Simulation summary

1. gaseous GaCl(NH2)2, name: diamidochlorogallium: binary-encounter-Bethe (BEB) theory on Hartree-Fock orbitals with an ωB97M-V threshold (remark: not checked against measurements) electron-impact ionization rate coefficient (Maxwellian electrons, kT = 2 eV) 2.4e-16 m³/s, electron-impact ionization rate coefficient (Maxwellian electrons, kT = 3 eV) 2e-15 m³/s, electron-impact ionization rate coefficient (Maxwellian electrons, kT = 5 eV) 1.4e-14 m³/s, electron-impact ionization rate coefficient (Maxwellian electrons, kT = 10 eV) 7.3e-14 m³/s
2. reaction Mo(PhEt)2* → Mo(PhEt)* + PhEt* on Mo(321), PhEt: ethylbenzene: harmonic transition-state theory on RPBE//rev-vdW-DF2 (remark: the barrier may be too low, as DFT didn't follow the whole path) log10 of the forward rate constant in s⁻¹ (200 °C) 9.9, log10 of the forward rate constant in s⁻¹ (300 °C) 10.5, log10 of the forward rate constant in s⁻¹ (400 °C) 10.9, log10 of the backward rate constant in s⁻¹ (300 °C, per site at unit coverages) 10.0, log10 of the reaction probability per collision from the gas (300 °C) 0.0